With r2SCAN+DMFT at 600 K with a fixed double counting, paramagnetic, we obtain for Fe2AlC (No. 194) (double counting: fixed, bands: r2scan, kelvin: 600) a DMFT gap in the paramagnetic phase of 0.0 eV, a largest screened local moment along one axis from paramagnetic DMFT of 0.64 Bohr magnetons and a largest equal-time local moment ⟨m_z²⟩^(1/2) from dynamical mean-field theory (DMFT) of 1.81 Bohr magnetons.
With r2SCAN, we obtain for PtAu2MoO6 (No. 57) a net magnetic moment μ of 0.00 μ_B/atom.
Calculations on CrTeAt (No. 109) with r2SCAN+rVV10 yield a shear elastic modulus of 18 GPa and a tensile modulus of 45 GPa.
With r2SCAN+rVV10, we obtain for ScB3S6 (No. 188) a formation energy of -0.85 eV per atom.